{"formula": "beta-tin silicon", "xc": "RPA@r²SCAN", "ΔE relative to P6/mmm [meV per atom]": -26.47}